Computed values

compound, symmetry, functional, remark, energy of mixing from Nb2TiVSe8 and Ta2TiVSe8 in the C2/m structure [meV/atom]
VTiNbTaSe8, P-1, vdW-DF-C09, doubtful: it includes the strain energy of another functional's geometry, -0.198